Computed values

## rhombohedral STe2Zr3 (space group R32)
PET-MAD-S 1.6 (machine-learned potential) results
ΔE_f: -1.23 eV/atom

## orthorhombic N2TaV (space group Pmm2)
PBE results
near-Fermi-level density of states (DOS, window half-width ≈ 0.4 eV): 0.145 states/eV per atom